Simulation summary

At the AMSET without the carriers' screening of phonons (r2SCAN's bands fitted to HSE06's, with spin-orbit coupling) level, Sc4C3 (space group I-43d, No. 220) (temperature: 600, bands: hse06, carriers: electrons, doping: 19) shows an AMSET-calculated n-type mobility at 600 K along the axis with the second-highest mobility of 36 cm² V⁻¹ s⁻¹, a relative contribution of polar optical phonons to electron scattering in the pure crystal at 600 K of 92 %, a polar optical phonon scattering rate of electrons in the pure crystal at 600 K of 70.9 per ps, an electrical conductivity at an electron concentration of 10¹⁹ cm⁻³ and 600 K (AMSET) of 51 S/cm and a S (AMSET, ne = 10¹⁹ cm⁻³, T = 600 K) of -379 uV/K.